Computed values

We ran SevenNet-l3i5 (machine-learned potential) on CdSnHg2Te2S2 [P4/mmm, tetragonal] and found that its enthalpy of mixing ΔH_mix from the P4/mmm end members CdSnHg2Te4 and CdSnHg2S4 is 27.60 meV per atom.